Computed values

Formula	System	Theory	Remark	Result
Sn in place of Ge or Si at the interface of Ge on Si0.25Ge0.75(001)	1.59×10¹⁴ per cm²	r2SCAN meta-GGA	the alloy is an ordered stand-in	relative energy E_rel on a lattice site in the 1st atomic plane of Ge (main interface site taken as zero) 0.01 eV; ΔE (substituting for Ge in Ge atomic layer 2, relative to the main interface site) 0.00 eV; energy with respect to the main interfacial site when replacing Ge in the germanium interior 0.01 eV
Sn-for-Ge/Si substitution at the NiSi0.5Ge0.5(10-1)/Si0.5Ge0.5(111) heterointerface	1.88×10¹⁴ per cm²	r2SCAN meta-GGA	an idealized interface; this method failed its lab check	energy difference ΔE (Ge site in the bulk-like region of Si0.5Ge0.5 minus main interfacial site) 0.48 eV; energy difference ΔE (Si site in the bulk-like region of Si0.5Ge0.5 minus main interfacial site) 0.46 eV; energy change on moving the dopant from the main interface site to the Si site in the sixth atomic layer on the Si0.5Ge0.5 side 0.47 eV; E(Ge site, Si0.5Ge0.5 atomic layer 3) − E(main interface site) 0.34 eV; E(Si site, 1st atomic layer of Si0.5Ge0.5) − E(main interface site) 0.22 eV; E(Si site, 1st atomic layer of NiSi0.5Ge0.5) − E(main interface site) 0.00 eV
GaAs/Ge(110) interface containing F interstitials	1.46×10¹⁴ per cm²	HSE06 hybrid DFT	-	energy of an interstitial in bulk Ge relative to the main interface site 0.27 eV; interstitial site energy at the interface, referenced to the main interface site 0.00 eV; interstitial energy in the GaAs interior with respect to the main interface site 0.15 eV
N in place of Si at the interface of TiSi(001) on Si(111)	1.95×10¹⁴ per cm²	HSE06 hybrid DFT	another sort of site lies lower; the contact is strongly strained; a lone dopant may differ; an idealized interface; the same calculation in r2SCAN failed its lab check	energy with respect to the main interfacial site when replacing Si in the silicon interior 1.71 eV; E(Si site, 3rd atomic layer of Si) − E(main interface site) 1.50 eV; E(Si site, 1st atomic layer of TiSi) − E(main interface site) 0.00 eV; interstitial site energy at the interface, referenced to the main interface site -0.51 eV; energy difference ΔE (Si site in the bulk-like region of TiSi minus main interfacial site) 1.23 eV
Se substituting for As at the Al(001)/GaAs(001) interface, As-terminated	1.56×10¹⁴ per cm²	HSE06 hybrid DFT	an idealized interface; the same calculation in r2SCAN failed its lab check on Si and Ge	energy difference ΔE (As site in the bulk-like region of GaAs minus main interfacial site) 1.01 eV; E(As site, GaAs atomic layer 3) − E(main interface site) 0.32 eV; E(As site, 1st atomic layer of GaAs) − E(main interface site) 0.00 eV
S in place of Si at the interface of Er3Si5(0001) on Si(111)	1.3×10¹⁴ per cm²	r2SCAN meta-GGA	a lone dopant may differ; an idealized interface; this method failed its lab check	energy difference ΔE (Si site in the bulk-like region of Er3Si5 minus main interfacial site) -0.69 eV
In0.5Ga0.5P on GaAs(001) with Cl incorporated interstitially at the interface	1.56×10¹⁴ per cm²	HSE06 hybrid DFT	-	interstitial energy in the GaAs interior with respect to the main interface site 0.41 eV; interstitial site energy at the interface, referenced to the main interface site 0.00 eV; interstitial energy in the In0.5Ga0.5P interior with respect to the main interface site -0.07 eV
Pd_W substitutional defect at the interface between WSi2(110) and Si(111)	1.95×10¹⁴ per cm²	HSE06 hybrid DFT	another sort of site lies lower; the contact is strongly strained; an idealized interface; the same calculation in r2SCAN failed its lab check	E(Si site, 1st atomic layer of WSi2) − E(main interface site) -1.30 eV; relative energy (W site in the 2nd atomic layer of WSi2 vs. main interface site) 0.00 eV; energy difference ΔE (W site in the bulk-like region of WSi2 minus main interfacial site) 1.28 eV